compound; case; theory; remark; result
HfO₂/Si(001) interface with a nearby oxygen vacancy; lower Si(001)/a-HfO₂ interface (interface 2), 5.2 Å into the a-HfO₂, site bonded to 3 Hf; DFT-HSE06; "one site in one model; one charge is only metastable; the defect moves or rebonds away from this site; a nearby site is lower; a lower structure may be missing; this method missed its lab check; includes rebonding"; configuration coordinate displacement ΔQ for the +2/+1 transition 22.4 amu^½ Å
gas-phase reaction Ti(C5Me5)(OtBu)3 → Ti(C5Me5)(OH)(OtBu)2 + Me2C=CH2; -; transition-state theory on ωB97M(2)//PBE0-D3(BJ); not checked against measurements; "log10(k∞/s⁻¹) at 200 °C -11.8; log10(k∞/s⁻¹) at 300 °C -7.4; log10(k∞/s⁻¹) at 400 °C -4.2"
gas-phase dissociative ionization e⁻ + ZrCp2Cl2 → ZrCpCl2 + Cp⁺ + 2 e⁻; -; ωB97M-V//ωB97X-D3(BJ); not checked against measurements; thermochemical threshold at 0 K 12.07 eV
the reaction C2H6* → 2 CH3* on Si-terminated TiSi(210) (axes b < c < a); -; harmonic transition-state theory on rev-vdW-DF2; this method missed its lab check on barriers; "log10 of the forward rate constant in s⁻¹ at 200 °C -12.8; log10 of the forward rate constant in s⁻¹ at 300 °C -8.5; log10 of the forward rate constant in s⁻¹ at 400 °C -5.5; log10 of the backward rate constant in site⁻¹ s⁻¹ at 300 °C and unit coverages -3.9; log10 of the probability of reaction per surface impingement from the gas at 300 °C -20.5"
freestanding anatase-phase (I41/amd) TiO₂ nanosheet with (001) faces and 4 cation layers; clean surface; r2SCAN+rVV10; not checked against measurements; "effective coordination number (ECoN) of cation layer 1, counted from the surface (average of the two surfaces) 4.2; effective coordination number (ECoN) of cation layer 2, counted from the surface (average of the two surfaces) 6.0"
gaseous RuF4; -; r2SCAN-D4//PBE0-D3(BJ); -; "E(triplet) − E(quintet) 68.3 kJ mol⁻¹; energy of the singlet relative to the quintet 96.7 kJ/mol"
GaN (gallium nitride); Si_N defect, total magnetic moment 0 μB for q = +3 and 1 μB for q = +2; DD-r2SCAN; "it has rearranged away from the named sites; one charge is never the lowest (negative U); the same atoms are lower as another defect; such values missed their lab check"; "spectral width of the emission at T = 0 K (e⁻ capture, initial q = +3) 0.37 eV; luminescence band width at 0 K for capture of a hole by the defect with charge +2 0.36 eV"
hydroxylated α-Al₂O₃(0001) surface with 15.3 bridging OH groups per nm²; "band of the bend of OH bonded to two Al (mixed with the rock of CH3 bonded to Si; the 3rd highest in wavenumber of 3 such; 2 modes per cell) at the reacting site after the step O-H* + SiMe3Cl → O-SiMe3* + HCl, computational cell 1.4 nm² in area"; DFT-PBEsol; "not checked against measurements; the product may have lower forms; rough, from few k-points"; in-plane infrared intensity I_x + I_y per cell 120 km/mol
aqueous [Ca(NO3)(H2O)6]⁺; "distorted dodecahedral, singlet, ligand bound by 2 O; ligand, in any protonation state: nitrate"; B3LYP-D4/C-PCM with no outer waters; -; "minimum bond distance r(Ca–O_lig) 2.497 angstrom; longest bond length from Ca to the ligand's O 2.597 Å; d_min(Ca–OH2) 2.418 angstrom; longest Ca–O(H2O) bond 2.466 angstrom"
C-type yttria; Ga_Y defect, at the 8a Wyckoff position with 6 O nearest neighbours, average distance 2.28 Å; DD-RSH-CAM; this charge state isn't settled; "d_NN(Ga–O) at q = +4 1.83 angstrom; Ga off-site displacement, q = +4 0.80 angstrom; d_NN(Ga–O) at q = +3 1.86 angstrom; Ga off-site displacement, q = +3 0.53 angstrom; d_NN(Ga–O) at q = +2 1.86 angstrom; Ga off-site displacement, q = +2 0.45 angstrom"
oxygen vacancy (V_O) in amorphous InGaZnO₄ quenched at 3 K/ps; sample #7, 168 atoms; HSE06 (relaxed in HSE06) + transition-state theory with r2SCAN prefactors; "a learned potential made the glass; not checked against measurements"; "Arrhenius activation energy of the defect diffusivity (q = +2, 100–400 °C) 1.33 eV; log10 of the pre-exponential factor of the diffusion coefficient in cm²/s, q = +2, from 100 to 400 °C -2.5"
the gas-phase reaction Ir(CO)3 → Ir(CO)2 + CO; -; CCSD(T)//PBE0-D3(BJ); "not checked against measurements; spin-orbit coupling is treated only roughly"; enthalpy of bond dissociation at 298 K 126.9 kJ mol⁻¹
a-InGaZnO (In:Ga:Zn = 2:1:2); "Zn atom (bonded to 4 O; 3.59 Å from the defect) at interstitial H (charge -1; as H on metal; nearest metals Zn at 1.7 Å, In at 1.8 Å, In at 2.4 Å, In at 3.1 Å and Zn at 3.6 Å)"; LAK on r2SCAN geometries; "such values missed their lab check; a learned potential made the glass; usually not the lowest form at this charge"; ⁶⁷Zn NMR quadrupolar coupling parameter C_Q -23.7 MHz
(N₂)_i in amorphous In–Ga–Zn–O (In:Ga:Zn = 1:1:4); site: beside a void, form at q = 0: N₂ molecule, metal bonds: Zn at 2.44 Å on the first N, none on the second N, E_C − E_F = 0 eV, reference: N₂(g); HSE06 (relaxed in HSE06); "a learned potential made the glass; not checked against measurements; without dispersion; one site in one model"; E^f (q = 0) 1.20 eV
Ti(N(CH3)2)3Cp adsorbed on Si-terminated C54-TiSi2(111); -; rev-vdW-DF2; this method missed its lab check; "ΔE_f (reference: Ti(N(CH₃)₂)3Cp gas) -1.24 eV; formation energy taking Ti(s), CH₄(g), NH₃(g) and H₂(g) as the reference states 8.13 eV"
CH₃O/Ru(101̄1); slab area 0.93 × 10⁻¹⁴ cm² per cell; rev-vdW-DF2; -; "φ (coverage 1.1 nm⁻²) 4.55 eV; mean net charge per adsorbate from Bader analysis, coverage 1.1 per nm² -0.46 e; φ (coverage 3.2 nm⁻²) 3.97 eV; mean net charge per adsorbate from Bader analysis, coverage 3.2 per nm² -0.49 e; φ (coverage 4.3 nm⁻²) 3.87 eV; mean net charge per adsorbate from Bader analysis, coverage 4.3 per nm² -0.48 e"